1. a-InGaZnO4 obtained at a quenching rate of 3 K ps⁻¹, Zn atom (bonded to 5 O and 1 H; to 5 O without the defect; 1.82 Å from the defect) at interstitial H (charge -1; as H on metal; nearest metals Zn at 1.6 Å, Zn at 1.8 Å, Ga at 3.0 Å, Zn at 3.4 Å and Zn at 3.4 Å): r2SCAN (remark: such values missed their lab check; a learned potential made the glass; usually not the lowest form at this charge; includes a lasting rearrangement of the glass) QCC C_Q for Zn-67 11.3 MHz, quadrupolar asymmetry parameter ηQ 0.56